With DFT (r2SCAN), we obtain for cubic NaRb2AsCl6 (space group #225) an E_onset (α = 10 μm⁻¹) of 3.682 eV, a reflectance at 589 nm of 10.99 %, an index of refraction at 589 nm of 1.992, an extinction coefficient k at 589 nm of 0.000, an index of refraction at 193 nm of 1.563 and an extinction coefficient k at 193 nm of 1.083.
Calculations on rhombohedral GaNaO2 (space group #166) with DFT (r2SCAN) yield an E_onset (α = 10 μm⁻¹) of 2.931 eV, a reflectance at 589 nm of 13.00 %, an index of refraction at 589 nm of 2.119, an extinction coefficient k at 589 nm of 0.114, an index of refraction at 193 nm of 1.823 and an extinction coefficient k at 193 nm of 0.435.
With r2SCAN+rVV10, we obtain for monoclinic AuKO2 (space group #12) an E_onset (α = 10 μm⁻¹) of 3.234 eV, a reflectance at 589 nm of 15.99 %, an index of refraction at 589 nm of 2.332, an extinction coefficient k at 589 nm of 0.035, an index of refraction at 193 nm of 2.019 and an extinction coefficient k at 193 nm of 1.172.
Calculations on cubic KRbO (space group #216) with LAK yield an E_onset (α = 10 μm⁻¹) of 3.170 eV, a reflectance at 589 nm of 11.05 %, an index of refraction at 589 nm of 1.996, an extinction coefficient k at 589 nm of 0.000, an index of refraction at 193 nm of 1.756 and an extinction coefficient k at 193 nm of 0.687.
Calculations on tetragonal NbAgO3 (space group #99) with SCAN yield an E_onset (α = 10 μm⁻¹) of 2.945 eV, a reflectance at 589 nm of 22.72 %, an index of refraction at 589 nm of 2.817, an extinction coefficient k at 589 nm of 0.100, an index of refraction at 193 nm of 1.627 and an extinction coefficient k at 193 nm of 1.520.
With hybrid DFT (HSE06), we obtain for tetragonal InRbF2Cl2 (space group #123) an E_onset (α = 10 μm⁻¹) of 6.325 eV, a reflectance at 589 nm of 4.838 %, an index of refraction at 589 nm of 1.564, an extinction coefficient k at 589 nm of 0.000, an index of refraction at 193 nm of 1.787 and an extinction coefficient k at 193 nm of 0.164.
Calculations on cubic Pb6SiO8 (space group #216) (in the Sn6SiO8 lattice) with DD-r2SCANH yield an E_onset (α = 10 μm⁻¹) of 4.370 eV, a reflectance at 589 nm of 14.54 %, an index of refraction at 589 nm of 2.233, an extinction coefficient k at 589 nm of 0.000, an index of refraction at 193 nm of 2.301 and an extinction coefficient k at 193 nm of 2.074.
Calculations on SnZnSe2 (space group Pmmn) with sX-LDA (remark: doubtful) yield an E_onset (α = 10 μm⁻¹) of 1.640 eV and an extinction coefficient k at 589 nm of 1.238.
Calculations on Ca2MgSe3 (space group Immm) with revM06 yield an E_onset (α = 10 μm⁻¹) of 5.648 eV, a reflectance at 589 nm of 13.88 %, an index of refraction at 589 nm of 2.187, an extinction coefficient k at 589 nm of 0.000, an index of refraction at 193 nm of 3.084 and an extinction coefficient k at 193 nm of 1.422.
With DFT (r2SCAN), we obtain for SrAg2Se2 (space group I4/mmm) an E_onset (α = 10 μm⁻¹) of 2.096 eV, a reflectance at 589 nm of 31.44 %, an index of refraction at 589 nm of 3.481, an extinction coefficient k at 589 nm of 0.478, an index of refraction at 193 nm of 2.178 and an extinction coefficient k at 193 nm of 1.971.
With DFT (r2SCAN), we obtain for RbIO3 (space group Pmn21) (on the lattice of CsIO3) an E_onset (α = 10 μm⁻¹) of 4.075 eV, a reflectance at 589 nm of 9.700 %, an index of refraction at 589 nm of 1.905, an extinction coefficient k at 589 nm of 0.000, an index of refraction at 193 nm of 1.736 and an extinction coefficient k at 193 nm of 0.769.
Calculations on cubic LuSeCl (space group #216) with AM05 yield an E_onset (α = 10 μm⁻¹) of 3.120 eV, a reflectance at 589 nm of 22.37 %, an index of refraction at 589 nm of 2.795, an extinction coefficient k at 589 nm of 0.002, an index of refraction at 193 nm of 1.844 and an extinction coefficient k at 193 nm of 1.801.
Calculations on tetragonal CuK2RbSe2 (space group #139) with SCAN+rVV10 yield an E_onset (α = 10 μm⁻¹) of 3.407 eV, a reflectance at 589 nm of 12.16 %, an index of refraction at 589 nm of 2.071, an extinction coefficient k at 589 nm of 0.013, an index of refraction at 193 nm of 1.580 and an extinction coefficient k at 193 nm of 1.044.
With rMGGAC, we obtain for rhombohedral Ga2AgNaO4 (space group #166) (1:1 superlattice) an E_onset (α = 10 μm⁻¹) of 3.483 eV, a reflectance at 589 nm of 14.19 %, an index of refraction at 589 nm of 2.208, an extinction coefficient k at 589 nm of 0.018, an index of refraction at 193 nm of 1.294 and an extinction coefficient k at 193 nm of 0.620.